A K-on-Zr substitution (K_Zr) in HfO4Zr (No. 2) (an ordered alloy) was studied in DFT-r2SCAN (remark: this charge state isn't settled), where its distance from the K atom to its nearest neighbour, O (charge +1) equals 2.32 Å, its displacement of the K atom from the lattice site (charge +1) equals 0.93 Å, its distance from the K atom to its nearest neighbour, O (charge -1) equals 2.33 Å, its displacement of the K atom from the lattice site (charge -1) equals 0.20 Å, its distance from the K atom to its nearest neighbour, O (charge -2) equals 2.33 Å and its displacement of the K atom from the lattice site (charge -2) equals 0.20 Å.